## trigonal Pb3STe2 (#156)
HSE12 results
computed energy gap: 1.30 eV

## orthorhombic ZnGeP2 (#39)
GW (G₀W₀@PBEsol) results
computed energy gap: 0.78 eV
experiment: ZnGeP2 (chalcopyrite, I-42d): band gap 2.2 eV (298 K)

## CdHg3ZnTe5 (R3m)
MACE-MPA-0+D3(BJ) (machine-learned potential) results
remark: without LO-TO splitting
top zone-centre optical mode: 170 1/cm

## V2Nb2S5Se3 (Pm), spins ferromagnetic
r2SCAN+D3(BJ) results
magnetic moment: 0.25 μ_B/atom